Calculated properties

| compound | space group | system | method | remark | effective defect formation energy in the stoichiometric compound at low temperature [eV] |
|---|---|---|---|---|---|
| RhSi | Pnma | rhodium monovacancy (V_{Rh}) | r2SCAN + dilute-defect thermodynamics | not checked against measurements | 2.15 |